First-principles data

Q: What does DFT (PBEsol) give for EuGe2-type barium disilicide (at 4 GPa)?
A: The density of states within about 0.2 eV of the Fermi level is 0.379 states/eV per atom and the mean Fermi velocity is 5.906 10⁵ m/s.

Q: What does PET-OMat-S (machine-learned potential) give for zirconium titanium chromium nitride (ZrTi₂Cr₂N₅) in R3m?
A: The elastic constant C44 is 159.4 GPa.

Task: estimate the mBJ result for lanthanum niobate in P4̄m2.
Answer: hole mass (harmonic mean over directions) 7.779 m_e

Task: estimate the DFT (PBE) result for fluorite-type purple plague.
Answer: elastic constant C44 51.51 GPa, Poisson's ratio (Hill average) 0.333, longitudinal speed of sound in a polycrystal 4.622 km/s, transverse speed of sound in a polycrystal 2.311 km/s and elastic Debye temperature 292.3 K
When it is measured, the Debye temperature is 192 K (from 197Au recoil-free fraction, Mössbauer recoil-free fraction).

Q: What does DFT (PBE) give for SnSi4C5 in I-4m2 (+3.6% shear strain between [100] and [001])?
A: The mean electron mass is 0.30 m_e.

Q: What does DFT (PBEsol) give for Pt6AgIn in P4/mmm?
A: The volume is 15.6 Å³/atom.

Q: What does revPBE+D3 give for gallium aluminum oxide (GaAlO₃) in R3c?
A: The lowest optical phonon at the zone centre (negative if imaginary) is 183.5 cm⁻¹.

Task: estimate the DFT (PBEsol) result for strontium titanium ruthenium oxide (Sr₂TiRuO₆) in P4/mmm.
Answer: energy of formation -2.61 eV/atom